DFT results

Q: What does r2SCAN+rVV10 give for a freestanding ZrO2 membrane with (001) faces and 6 cation layers, derived from the monoclinic P21/c polymorph (bare 2×1 supercell of 54 Å² with 1 Ce substituting for Zr, dopants in the surface cation layer) (remark: not checked against measurements)?
A: The solution energy per Ce from fluorite-type (C1) CeO2, precipitating monoclinic ZrO2 is -0.305 eV per Ce and the vacuum-level step change ΔΔE_vac (doped minus undoped, dopant side minus opposite side) is -0.53 eV.